Formula  Case  Theory  Remark  ΔΔE_ads vs. clean surface (positive = weaker binding) [eV]
CH3O coadsorbed with EtCp on Ru(10-15) (EtCp preadsorbed at 1.8 nm⁻²)  1.69 nm² cell  RPBE//rev-vdW-DF2  the same calculation in rev-vdW-DF2 missed its lab check on clean surfaces; the clean surface's cell may differ in width  0.21
adsorbed Si2H6 on the silicon-terminated (110) surface of Mo3Si already bearing 3.7 PF3 per square nanometer  1.35 nm² cell  rev-vdW-DF2  this method missed its lab check on clean surfaces; the layer rearranges into a higher form than its reference, and a lower one may exist; an adsorbate has partly split  0.79
SiHCl3 adsorbate on Si-terminated TaSi2(10-12) bearing 15.7 F atoms nm⁻²  1.53 nm² cell  rev-vdW-DF2  this method missed its lab check on clean surfaces; the surface itself rearranges; the layer rearranges into a lower form than its reference; an adsorbed state may be short-lived; the layer has a lower arrangement that the search missed; the search may have missed a lower arrangement of the layer; may include a further rebuilding of the surface  0.02
SiH2I adsorbate on Si-terminated NbSi2(10-12) bearing 16.3 F atoms nm⁻²  1.53 nm² cell  optB88-vdW//rev-vdW-DF2  the same calculation in rev-vdW-DF2 missed its lab check on clean surfaces; the surface itself rearranges; the layer rearranges into a higher form than its reference, and a lower one may exist; an adsorbed state may be short-lived; a bond is so stretched that an adsorbate may be little more than its pieces; the layer has a lower arrangement that the search missed; may include a further rebuilding of the surface; the clean surface was searched harder than the layer  1.31
atomic H adsorbed on Al/Ni-terminated NiAl(110) precovered with 3.0 (EtCp) per nm²  1.64 nm² cell  optB88-vdW//rev-vdW-DF2  the same calculation in rev-vdW-DF2 missed its lab check on clean surfaces; the clean surface's cell may differ in width  -0.04
SiH2Cl on the Si-terminated tetragonal MoSi2(112) surface at an initial Cl coverage of 8.1 atoms/nm²  1.24 nm² cell  RPBE//rev-vdW-DF2  the same calculation in rev-vdW-DF2 missed its lab check on clean surfaces; the surface itself rearranges; the layer rearranges into a higher form than its reference, and a lower one may exist; an adsorbed state may be short-lived; the layer has a lower arrangement that the search missed; may include a further rebuilding of the surface  1.83
adsorbed Ti(CH3)Cl3 on the aluminum-terminated (110) surface of Al3Ti already bearing 3.6 CH3CH(CH2)CH3 per square nanometer  1.4 nm² cell  rev-vdW-DF2  this method missed its lab check on clean surfaces; it binds differently on the clean surface  1.69
SiH3CH3 adsorbed on Si-terminated CoSi2(111) precovered with 0.7 iPr-dad per nm²  1.49 nm² cell, iPr-dad: 1,4-diisopropyl-1,4-diazabutadiene  r2SCAN+rVV10//rev-vdW-DF2  the same calculation in rev-vdW-DF2 missed its lab check on clean surfaces; the clean surface's cell may differ in width  -0.09
adsorbed BH2 on Mo(110) (cyclopentadienyl precoverage 2.3 nm⁻²)  1.75 nm² cell  optB88-vdW//rev-vdW-DF2  the same calculation in rev-vdW-DF2 missed its lab check on clean surfaces; the clean surface's cell may differ in width  -0.08
Cu(dmap)2 adsorbed on Al-terminated θ-CuAl2(001) precovered with 21.9 Cu per nm²  1.83 nm² cell, dmap: 1-dimethylamino-2-propoxide  r2SCAN+rVV10//rev-vdW-DF2  the same calculation in rev-vdW-DF2 missed its lab check on clean surfaces; the surface itself rearranges; a bond is so stretched that an adsorbate may be little more than its pieces; the layer has a lower arrangement that the search missed; the layer is metastable; the clean surface was searched harder than the layer  0.27